Calculated properties

Ta2AlC (space group P6_3/mmc, No. 194), Sc on the Ta site / r2SCAN meta-GGA / magnetic moment of Sc 0 μB / relaxation volume 3.4 Å³ / shortest Sc-C distance 2.23 Å / shortest Sc-Al distance 2.84 Å